First-principles data

- N$_{2}$O on the clean Ti-terminated TiN(111) surface, intact molecule, surface coverage 1.08 nm^-2: r²SCAN+rVV10 (remark: the slab's magnetism is unchecked; the slab's magnetism is probably much exaggerated; at best metastable, as a reacted form is lower in r2SCAN+rVV10) min. d(N–Ti), adsorbate N to surface Ti 2.02 Å, min. d(O–Ti), adsorbate O to surface Ti 2.08 Å, largest change in N-N bond length on adsorption 0.244 Å, largest change in N-O bond length on adsorption 0.196 Å